Computed values

Q: What does r2SCAN+U give for Zn16CrW7O32 in C2?
A: The cell volume per atom is 13.1 A^3/atom.

Q: What does r2SCAN+rVV10 give for LaGaSn in Cmcm?
A: The cell volume per atom is 28.1 A^3/atom.

Q: What does r2SCAN+rVV10 give for PdSiS3 in C2/m?
A: The cell volume per atom is 20.7 A^3/atom.

Task: estimate the DFT-r2SCAN result for MgZrN2 in P3m1.
Answer: cell volume per atom 12.7 A^3/atom